First-principles data

Within PET-OMat-S (machine-learned potential), HfZr7S4 (space group Cm, no. 8) is found to have a transverse speed of sound in a polycrystal of 2.753 km/s and an elastic Debye temperature of 336.3 K.
Within PET-OMat-S (machine-learned potential), Ti3FeCoIr (space group I4/mmm, no. 139) is found to have a transverse speed of sound in a polycrystal of 2.723 km/s and an elastic Debye temperature of 378.2 K.
Within PET-OMat-S (machine-learned potential), Mg4Hf3ZrNi8 (space group I4/mmm, no. 139) is found to have a transverse speed of sound in a polycrystal of 2.339 km/s and an elastic Debye temperature of 315.9 K.
Within MACE-MPA-0 (machine-learned potential), HfZr2SnO8 (space group P-42m) is found to have a transverse speed of sound in a polycrystal of 2.410 km/s and an elastic Debye temperature of 359.7 K.
Within PBEsol, Mg2Hg4S2Te3Se (space group P1, no. 1) is found to have a transverse speed of sound in a polycrystal of 1.463 km/s and an elastic Debye temperature of 158.8 K.
Within SevenNet-0 (machine-learned potential), MnFeCo6Ni6 (space group P-6, no. 174) is found to have a transverse speed of sound in a polycrystal of 2.778 km/s and an elastic Debye temperature of 416.5 K.
Sc8As3PSb4 (space group I4/mmm, no. 139) was studied in MACE-MPA-0 (machine-learned potential), where its transverse speed of sound in a polycrystal equals 3.036 km/s and its elastic Debye temperature equals 352.3 K.
Cu2Ni3Pd2 (space group Cm) was studied in EAM (force field), where its transverse speed of sound in a polycrystal equals 2.137 km/s and its elastic Debye temperature equals 308.4 K.